Computed values

DFT (PBEsol) run on hexagonal Na3P (P63/mmc) (remark: without LO-TO splitting) finished: highest zone-center phonon = 234 cm-1
PET-OMat-S (machine-learned potential) run on Li3Au (Fm-3m) (remark: without LO-TO splitting) finished: highest zone-center phonon = 363 cm-1
RPBE run on SnSe, 2D sheet (remark: without LO-TO splitting) finished: highest zone-center phonon = 153 cm-1
MACE-MPA-0 (machine-learned potential) run on CoAg (P-6m2) (remark: without LO-TO splitting) finished: highest zone-center phonon = 189 cm-1